[r2SCAN+SOC] Sr2Cu3Ga4Ge in P-4m2: mean density of states in a window of roughly ±0.4 eV centred on E_F = 0.380 states/eV per atom
[SOGGA11] fluorite-type PtAl2, Zn atom occupying a Pt lattice site, dopant: Zn, 12.5%: mean density of states in a window of roughly ±0.4 eV centred on E_F = 0.379 states/eV per atom
[r2SCAN+D3(BJ)] Pt5Se8Te2 in P-1, triclinic: mean density of states in a window of roughly ±0.4 eV centred on E_F = 0.263 states/eV per atom
[DFT (LDA)] Y3AsTe2 in P-3m1, Sc substituting for Y (next to 3 As and 3 Te), 1 in 12: mean density of states in a window of roughly ±0.4 eV centred on E_F = 0.525 states/eV per atom
[DFT (r2SCAN)] LaMnRhGe2 in I-4m2, tetragonal, Pt atom occupying a Rh lattice site, 1 out of 6: mean density of states in a window of roughly ±0.4 eV centred on E_F = 0.488 states/eV per atom, spin polarisation near the Fermi level = -1.74 %, net spin magnetization integrated over the cell = 0.404 μ_B, largest local magnetic moment (spin contribution) = 3.864 μ_B
[r2SCAN+SOC] La3Al2 in P4/mbm, tetragonal: mean density of states in a window of roughly ±0.4 eV centred on E_F = 1.123 states/eV per atom
[hybrid DFT (HSE06)] Y8Cu5AuZn2 in I4/mmm, tetragonal: mean density of states in a window of roughly ±0.4 eV centred on E_F = 0.548 states/eV per atom
[vdW-DF-C09] Sc3Ni8Sn in Cm, monoclinic, neutral vacant Ni site (site 1 of 4), 36-atom simulation cell: mean density of states in a window of roughly ±0.4 eV centred on E_F = 0.878 states/eV per atom
[hybrid DFT (HSE06)] LaRuCoB2 in I-4m2, tetragonal, neutral Co-on-Ru antisite defect, 25-atom simulation cell: mean density of states in a window of roughly ±0.4 eV centred on E_F = 0.220 states/eV per atom
[hybrid DFT (HSE06)] Ti2Cu2Al11Ga in P1, triclinic, closely spaced dopants: mean density of states in a window of roughly ±0.4 eV centred on E_F = 0.245 states/eV per atom
[hybrid DFT (HSE06)] In3S4 in P-1, neutral B interstitial, 35-atom cell: mean density of states in a window of roughly ±0.4 eV centred on E_F = 0.112 states/eV per atom
[hybrid DFT (HSE06)] NbFe2 in Fd-3m, Mo substituting for Fe, 1 in 16: mean density of states in a window of roughly ±0.4 eV centred on E_F = 0.600 states/eV per atom, spin polarisation near the Fermi level = 40.53 %, net spin magnetization integrated over the cell = 37.12 μ_B, largest local magnetic moment (spin contribution) = 2.903 μ_B